First-principles data

| Formula | Space group | Method | Phonon free energy at 50 K [meV atom⁻¹] | Phonon free energy at 100 K [meV atom⁻¹] | Phonon free energy at 200 K [meV atom⁻¹] | Phonon free energy at 298 K [meV atom⁻¹] | Phonon free energy at 600 K [meV atom⁻¹] | Phonon free energy at 1000 K [meV atom⁻¹] |
|---|---|---|---|---|---|---|---|---|
| YbBi2O4Cl | P4/mmm | r²SCAN | 48 | 45 | 30 | 6 | -107 | -314 |
| nickelphosphide (Ni₃P) | - | r²SCAN | 42 | 40 | 27 | 4 | -107 | -314 |
| Zn₂(PO₄)(OH) | P1̄, #2 | r²SCAN | 107 | 106 | 98 | 84 | 9 | -140 |
| ZnAlAsSe | R3m | r²SCAN | 36 | 33 | 15 | -13 | -140 | -367 |
| Ag2ZnSiTe4 | I-4 | r2SCAN+rVV10 | 23 | 15 | -13 | -53 | -217 | -495 |
| Ga₈BiAs₇ | F4̄3m, #216 | r²SCAN | 31 | 27 | 8 | -23 | -158 | -396 |
| chalcopyrite CdSnSb₂ | - | r2SCAN+rVV10 | 19 | 12 | -18 | -59 | -228 | -513 |
| BiIn₂Se₄I | Pnma, #62 | r2SCAN+rVV10 | 20 | 12 | -17 | -57 | -225 | -509 |